calcium lead bromide (Ca2PbBr6), neutral Br monovacancy (V(Br)) (next to 1 Ca and 2 Pb) in a sheet, 27-atom simulation cell by DFT-HSE06 → thickness between the outermost atoms 3.384 angstrom, average nearest-neighbor outward relaxation at the defect site -0.059 angstrom, maximum host-atom displacement Δr_max 0.399 angstrom
Al4GaP2Sb3 in Cm, (010) slab, 6.2 Å slab by rev-vdW-DF2 (remark: doubtful: it includes the strain energy of another functional's geometry) → surface energy per unit area 0.77 J/m2
intermetallic TiNi3Al4 in I4/mmm, (100) slab, 5.8 Å slab by HSEsol → total magnetic moment per atom 0.30 μB/atom
titanium ruthenium aluminum nitride (Ti4RuAlN2) in P-6m2, (11-20) slab, 7.3 Å slab by optPBE-vdW → electronic DOS in a window of about ±0.2 eV centered on the Fermi energy 0.736 states/eV per atom